According to PBEsol, Pb3As4 (P-43m) has a ΔEf of 0.2 eV/atom.
At the MS2 level, Ca2AuAs (Fm-3m) shows a ΔEf of -0.9 eV/atom.
At the SevenNet-l3i5 (machine-learned potential) level, Cs3O4F (I4/mmm) shows a Voigt–Reuss–Hill shear modulus of 8.00 GPa, a Young's modulus (Voigt–Reuss–Hill average) of 20.34 GPa, an elastic stiffness c11 of 24.80 GPa, an elastic stiffness c12 of 13.31 GPa, an elastic stiffness c13 of 5.62 GPa and an elastic stiffness c33 of 35.07 GPa.
According to MS1, HfFe4Pd (F-43m) has a net spin moment of 1.4 μB per atom.
At the PBEsol level, HfZnNiAl (F-43m) shows a B0 of 146 GPa.
According to PBEsol, Al8NP7 (P-4m2) has a CBM effective mass of 0.26 m_e.
According to PBEsol, Ti4C3 (Cmmm) has an intrinsic resistivity at 300 K of 21 micro-ohm cm.
According to BEEF-vdW, HgMg5S3Se3 (P3m1) has a ΔEf of -1.2 eV/atom.
At the TASK level, BaSn2O3 (C2/c) (+2.25% shear strain between [001] and [010]) shows a calculated direct band gap of 2.455 eV.
According to HSE06, In4AlGaN6 (Pm) (remark: without LO-TO splitting) has a highest Γ-point phonon frequency of 692 1/cm.
According to PBEsol, NaScTe2 (R-3m) (remark: doubtful) has a static relative permittivity of 20.
According to rev-vdW-DF2, Al4NP3 (R3m) (remark: doubtful: it includes the strain energy of another functional's geometry) has a ΔEf of -0.7 eV/atom.